Calculations on gaseous MoCp2(OH)2 (name: bis(cyclopentadienyl)dihydroxomolybdenum) with ωB97X-D3(BJ) yield a greatest angle between the Mo–Cp and Mo–O vectors of 107 ° and a θ_O-Mo-O of 75 °.